La4ScGa3O12 (P-1) | PBEsol | compression modulus 170 GPa
Ba2LuWO6 (P4/mmm) | PBEsol | compression modulus 151 GPa